reaction intermediate for aqueous wet-etch cleavage of the In-As bond in In(OH)2(H2O)-AsH2, a cluster representing InAs, by acid hydrolysis with H3O⁺, 1 further explicit water, etchant at 1 mol/L, hydrolysis; at this point: with the bond whole and no new group other than water on the metal | B3LYP-D4/C-PCM | In-As distance (bond to the leaving group) 2.641 Å